First-principles data

amorphous SiO2 with 4.1 OH per nm², etch step (*O)2Si(OH)2 + H2O(g) + NH3(g) → (*O)Si(OH)3 + *OH + NH3(g) (H2O breaking the Si-O back bond, with NH3 as the proton's relay; once the site has reacted with 1 H2O), at the Si that starts bonded to O at 1.61, O at 1.63, O at 1.63 and O at 1.63 Å, whose 1.63 Å bond breaks, 1.45 nm² cell
functional: RPBE//r2SCAN+rVV10
remark: r2SCAN+rVV10 missed its lab check on barriers; a higher saddle may lie on the way; one patch of a glass that a learned potential made; one site of one small amorphous model; the surface is metastable, as it has a lower form
E(TS) − E(adsorbed reactants): 1.25 eV
ΔE$_{TS}$ vs. isolated reactants: 0.61 eV
reverse barrier from an intermediate: 0.31 eV
largest forward energy span between any two states of the reaction profile, including desorption: 1.25 eV

interstitial H in the Al$_2$O$_3$/Si(001) interface region, 1.5 Å into the amorphous Al2O3 from interface 2, the lower (001) face of Si against Al2O3, bonded to 1 O at charge +1, bonded to 1 Si at charge -1
functional: HISS
remark: one site in one model; shallow levels aren't counted; its depth differs with its charge
equilibrium trap charge state with E$_F$ at E$_v$ of Si: 1 e
stable charge q with the Fermi energy at the bottom of the Si conduction band: -1 e

amorphous InGaZnO4 of low density (4.75 g/cm³), In atom (bonded to 4 O; 3.33 Å from the defect) at interstitial H (charge +1; as a hydroxyl; nearest metals In at 2.8 Å, In at 2.8 Å, Ga at 2.8 Å, In at 2.9 Å and Ga at 2.9 Å)
functional: LAK on r2SCAN geometries
remark: such values missed their lab check, which had only other elements; a learned potential made the glass
nuclear quadrupole interaction constant C_Q(¹¹⁵In): -109 MHz

S_Rh defect 1.2 Å below the Rh(110) surface, relaxed S position: off-site
functional: BEEF-vdW on rescaled rev-vdW-DF2 geometries
remark: the same calculation in rev-vdW-DF2 missed its lab check on pure metals
substitution energy of S for Rh (S referenced to gas-phase H$_2$S minus H$_2$, Rh to solid Rh): -1.17 eV
segregation energy relative to the equivalent site 5.2 Å below the surface (negative if this site is favored): -2.10 eV

bulk diffusion of O in fcc Cu
functional: PBEsol
remark: the same calculation in r2SCAN missed its lab check
Q$_d$, including any defect formation: 0.57 eV

CF$_2$ on an initially clean (10-10) surface of AlN, coverage 1.08 per nm², reacted: split into CF (on Al and N) and F (on Al), 1 C-F bond opened
functional: RPBE-D3//r2SCAN+rVV10
remark: not checked against measurements; other products may be lower
adsorption energy of the reacted state relative to the gas-phase molecule (negative if exothermic): -4.73 eV

dissociation of adsorbed CHCHCHCC into adsorbed CHCHCH and C2 on Si-terminated hexagonal MoSi$_2$(10-11)
functional: r2SCAN+rVV10//rev-vdW-DF2
remark: not checked against measurements
ΔE$_r$ (each adsorbed species calculated separately): 0.55 eV

zinc-blende Si$_{0.5}$Ge$_{0.5}$ (F-43m, no. 216), Y on the Si site (Y$_\text{Si}$), ordered compound, not a random alloy, M$_{tot}$(q = +1) = 0 μB, M$_{tot}$(q = 0) = 1 μB
functional: HISS
remark: other motions may carry the capture; one vibration describes it poorly; from an extrapolated curve; such barriers missed their lab check, and real ones can be far lower
electron capture barrier from Marcus theory (initial charge state +1): 0.67 eV

gas-phase dissociative electron attachment e⁻ + CF3C≡CF → C3F3⁻ + F, parent molecule: tetrafluoropropyne
functional: CCSD(T)//ωB97X-D3(BJ)
remark: not checked against measurements
0 K thermochemical limit for the reaction: 2.88 eV

W_2/RuO$_2$(110) (clean surface), lowest-energy isomer located, incl. any surface reaction
functional: r2SCAN+rVV10
remark: this method missed its lab check; it reacts with the surface, and a lower structure may well be missing; the slab's magnetism may be an artefact
energy gain per atom on clustering of isolated adatoms (positive if clustering is favorable): -1.29 eV
per-atom energy with the bulk metal as zero: -0.21 eV
average binding energy per atom of the supported cluster, free-atom reference (positive = bound): 8.56 eV

antipolar Pbca-ZrO$_2$ with 3.12% of the host cations replaced by calcium and 1.56% of the oxygen sites left vacant to compensate, zero external stress, random alloy modelled by one Zr$_{31}$CaO$_{63}$ SQS
functional: PBEsol
remark: not checked against measurements
minimum pseudocubic lattice parameter: 5.026 Å
intermediate-length cell edge in the pseudocubic setting: 5.093 Å
longest pseudocubic lattice parameter: 5.252 Å

gaseous SnH2I, name: dihydridoiodotin
functional: r2SCAN-D4//ωB97X-D3(BJ)
remark: not checked against measurements
ionisation energy (vertical): 8.30 eV
IP_ad: 7.64 eV
AEA: 2.61 eV

clean W(110), reaction C6H13S* + H2O → HexSH + OH* at a full inhibitor layer of hexanethiol (bound by HexSH → C6H13S* + ½ H2; 6.1 per nm²), 1.48 nm² supercell, gas pressure 10 Pa
functional: transition-state theory on r2SCAN+rVV10
remark: this method missed its lab check on layers' densities and losses; the reference surface relaxed to a lower form; with estimated vibrations
activation energy from the local Arrhenius slope for gaseous product desorption at 250 °C: 1.75 eV
base-10 logarithm of the Arrhenius A factor for release of the gaseous product from the surface, in s⁻¹, at 250 °C: 20.6
lg(k$_{des}$/s⁻¹) for gaseous product desorption, T = 250 °C: 3.7

clean Ru(0001), reaction HfCl4 → HfCl3* + Cl* at a full inhibitor layer of butanal (bound by butanal → C4H7O* + ½ H2; 3.8 per nm²), less one molecule per cell,, 1.57 nm² supercell, gas pressure 10 Pa
functional: transition-state theory on r2SCAN+rVV10
remark: not checked against measurements; from a constrained structure, not a true saddle; the inhibitors move aside, over an unknown barrier; with estimated vibrations
Arrhenius activation energy referenced to the adsorbed state at 250 °C: 0.25 eV
log₁₀ of the Arrhenius prefactor for the surface reaction starting from the adsorbed state, in s⁻¹, at 250 °C: 13.1
log10 of the first-order rate constant for reaction of the adsorbed species, in s⁻¹, at 250 °C: 10.7
log10 of the back-reaction rate constant in s⁻¹ at 250 °C: 9.0
log10(forward TOF / s⁻¹) at 250 °C, without the back reaction: 4.1

reaction C$_2$H$_4$(a) → CH$_2$CH(a) + H(a) on δ-Ni$_2$Si(100), Ni termination, b < a < c axis convention
functional: r2SCAN+rVV10//rev-vdW-DF2
remark: not checked against measurements
ΔE$_r$ (each adsorbed species calculated separately): 0.44 eV

C$_2$H$_6$/c-TaN(100), clean surface, distorted, non-dissociative adsorption, θ = 0.65 nm⁻²
functional: rev-vdW-DF2
remark: the same calculation in r2SCAN+rVV10 missed its lab check; the thin slab distorts; the surface is metastable, as it has a lower form
energy of adsorption, negative when adsorption is favorable: -0.25 eV

amorphous indium gallium zinc oxide with an atomic ratio of In:Ga:Zn = 5:1:3, In atom (bonded to 5 O; to 6 O without the defect; 2.33 Å from the defect) at an O vacancy (charge 0; the missing O was bonded to 3 In and 1 Ga; nearest metals In at 2.0 Å, In at 2.1 Å, In at 2.3 Å, Ga at 2.6 Å and In at 3.5 Å)
functional: LAK on r2SCAN geometries
remark: such values missed their lab check, which had only other elements; a learned potential made the glass; it may ionize in a larger cell
nuclear quadrupole interaction constant C_Q(¹¹⁵In): -167 MHz

isolated neutral Ni–La diatomic system, lowest electronic state found, relative to the separated-atom limit
functional: scalar-relativistic MP2
remark: not checked against measurements; far from CCSD(T), as second order isn't enough
interaction potential at an internuclear distance of 1.4 Å: 14.96 eV
interaction potential at an internuclear distance of 1.5 Å: 6.577 eV
interaction potential at an internuclear distance of 1.6 Å: 1.359 eV
interaction potential at an internuclear distance of 1.8 Å: -3.557 eV
interaction potential at an internuclear distance of 2 Å: -4.857 eV

third intermediate in the aqueous cleavage of the Si-N bond of Si(NH2)3-NHSiH3 (a cluster model of silicon nitride) by water (helped by H2PO4⁻), 3 further explicit waters, etchant at 1 mol/L, associative path; at this point: adduct
functional: ωB97M-V/SMD//B3LYP-D4
Si-N Wiberg bond order (bond to the leaving group): 0.42
IAO partial charge of the central Si: 1.73 e
partial charge on the leaving nitrogen from intrinsic atomic orbital analysis: -0.95 e
bond order (Wiberg) of the new Si–O linkage: 0.71

gas-phase reaction NH3 + cyclo[CH2SiH2CH2SiH2] → CH3SiH2CH2SiH2NH2, second reactant: a molecular model of a carbosilane ring of two Si; surface modeled: a low-k organosilicate
functional: ωB97M-V//ωB97X-D3(BJ)
remark: not checked against measurements
enthalpy of reaction at 298 K: -130.4 kJ/mol
ΔG of reaction at 100 °C and 1 bar: -87.2 kJ/mol
ΔG of reaction at 200 °C and 1 bar: -75.4 kJ/mol
ΔG of reaction at 300 °C and 1 bar: -63.6 kJ/mol
ΔG of reaction at 400 °C and 1 bar: -52.0 kJ/mol

Ge(100)-(2×1), with one H on each dimer atom, band of the rock of CH3 bonded to N (the 2nd highest in wavenumber of 3 such; one mode per cell) at the reacting site after the step Ge-H* + SiMe3(NMe2) → Ge-NMe2* + SiHMe3, 1.3 nm² cell
functional: PBEsol
remark: not checked against measurements; the product may have lower forms; rough, from few k-points
infrared intensity per cell, sum of the two in-plane polarizations: 55 km/mol

bare, unpassivated (110) RuAl, C atom (bonded to 2 C and N) of intact adsorbed aniline, surface coverage 1.00 nm⁻²
functional: r2SCAN on r2SCAN+rVV10 geometries
net Bader charge of the carbon atom in the ground state: 0.14 e
Bader charge on C in the core-hole state, including the charge of the hole: -0.93 e
adsorbate's uptake of Bader electrons in response to core ionisation (overstates the charge transfer): 0.82

antipolar Pbca-ZrO$_2$ with 6.25% of the host cations replaced by neodymium and 1.56% of the oxygen sites left vacant to compensate, zero external stress, random alloy modelled by one Zr$_{30}$Nd$_2$O$_{63}$ SQS
functional: PBEsol
remark: not checked against measurements
minimum pseudocubic lattice parameter: 5.048 Å
intermediate-length cell edge in the pseudocubic setting: 5.110 Å
longest pseudocubic lattice parameter: 5.269 Å

cubic Si (Fd-3m, no. 227), struck Si lattice atom, primary knock-on atom with 4 bonds to Si, directed along [-1 0.03 0.54], 40° from head-on with a bonded neighbor, aimed 1.1 Å wide of the Si atom 3.7 Å ahead, 144-atom system at 0 K
functional: r2SCAN molecular dynamics
max. PKA displacement (E$_{PKA}$ = 20.6 eV): 3.04 Å
max. PKA displacement (E$_{PKA}$ = 22.6 eV): 3.09 Å
max. PKA displacement (E$_{PKA}$ = 24.8 eV): 3.13 Å
max. PKA displacement (E$_{PKA}$ = 29.7 eV): 3.77 Å
max. PKA displacement (E$_{PKA}$ = 32.6 eV): 3.81 Å
max. PKA displacement (E$_{PKA}$ = 35.7 eV): 4.90 Å

polar orthorhombic (Pca21) ZrO$_2$ with Y on 6.25% of the cation sites and compensating vacancies on 1.56% of the O sites, 0 GPa, Zr$_{30}$Y$_2$O$_{63}$ quasirandom supercell, single configuration, single domain, 1-axis on the long axis, 3-axis on the polarization vector as defined from cubic fluorite
functional: HSE06
remark: not checked against measurements
elastic stiffness constant C$_{44}$: 83 GPa
elastic stiffness constant C$_{55}$: 70 GPa
elastic stiffness constant C$_{66}$: 107 GPa

loss of one I atom from adsorbed SiH$_2$I$_2$ to the Co/Si-terminated CoSi(100) surface, leaving SiH$_2$I* and I*
functional: RPBE//rev-vdW-DF2
remark: it probably has a faster way to split
E$_{TS}$ − E(gas-phase reactant): -1.10 eV

aqueous oxidation of the Si-Si bond of SiH(OSiH3)2-SiH3 (a cluster model of silicon's native oxide) by H2O2, with 3 extra water molecules treated explicitly, 1 mol L⁻¹ etchant, oxidation via a multistep mechanism
functional: r2SCAN-D4/SMD//B3LYP-D4
remark: this method missed its lab check
ΔG$_{RC}$ relative to isolated reactants (T = 25 °C): 32.0 kJ/mol
free energy ΔG of the reaction intermediate referenced to infinitely separated reactants (adduct, 25 °C): 55.5 kJ/mol
ΔG‡ of TS2 for Si–O formation with Si–Si cleavage, O–O cleavage and H transfer at 25 °C, measured from the separated reactants: 55.6 kJ/mol
ΔG of the product complex vs. separated reactants (25 °C): -509.6 kJ/mol

atomic Cl adsorbed on Al-terminated θ-CuAl2(001) precovered with 9.6 Cl per nm², 1.46 nm² surface supercell
functional: rev-vdW-DF2
remark: this method missed its lab check on clean surfaces; the surface itself rearranges; an adsorbed state may be short-lived; the layer has a lower arrangement that the search missed; may include a further rebuilding of the surface
E$_{ad}$ (negative = bound): -3.37 eV
shift in adsorption energy vs. the clean surface (positive if weaker): 0.53 eV

6L-MoS$_2$ in the AbA-BcB-AbA-BcB-AbA-BcB configuration, site order: bottom to top, uppercase = anion
functional: HSE06 on r2SCAN+rVV10 geometries
remark: not checked against measurements
CBM weight on layer 5 from the bottom: 50 %
CBM weight on layer 6 from the bottom: 0.00 %

slab model of the tetragonal HfO$_2$ (001) surface (P42/nmc, free-standing, 6 cation layers), Miller indices referred to a 3.6 × 3.6 × 5.2 Å cell, 4 H$_2$O adsorbed per 25 Å² surface cell on each side
functional: LDA on r2SCAN+rVV10 geometries
remark: the same calculation in r2SCAN+rVV10 missed its lab check; the film left that phase as it relaxed, and what it became depends on the search
adsorption energy per H$_2$O relative to the bare film (negative if favorable): -1.515 eV

a single Ru adatom on Ta(110) under 1.5% of biaxial compression
functional: PBEsol
remark: not checked against measurements
E$_d$ (hopping, easiest direction): 0.628 eV

wurtzite AlN with Zn on 8.33% of the cation sites and Hf on 8.33% of the cation sites, (0001) film at +1% biaxial strain, one quasi-random Al40Zn4Hf4N48 cell, single domain
functional: LDA
remark: not checked against measurements
elastic stiffness constant C$_{11}$: 341 GPa
elastic stiffness constant C$_{12}$: 136 GPa
elastic stiffness constant C$_{13}$: 121 GPa
elastic stiffness constant C$_{33}$: 283 GPa
elastic stiffness constant C$_{44}$: 106 GPa